r²SCAN predicts that LiMn$_{4}$GaAs$_{4}$ [I-42m] has a formation enthalpy of -0.43 eV/atom. r2SCAN+rVV10 gives Nb$_{2}$CO$_{2}$ [R-3m] a formation enthalpy of -1.83 eV/atom.